| Crystal | Space group | Functional | Remark | Result | observed |
|---|---|---|---|---|---|
| ZnO | F-43m | PET-OMAD-S (machine-learned potential) | - | bulk elastic modulus 143 GPa | ZnO (wurtzite, P63mc): bulk modulus = 139 GPa |
| rock-salt HfC | Fm-3m | vdW-DF2 | without LO-TO splitting | top zone-centre optical mode 380 cm^-1 | - |
| Hf3ZrO8 | I-42m | PBE | - | relative energy E_rel (reference: Pmm2 ordering) 0.093 meV atom⁻¹ | - |
| Cs2V5O13 | I4mm, tetragonal | PBE+U | - | maximum atom-resolved spin moment 0.980 μ_B | - |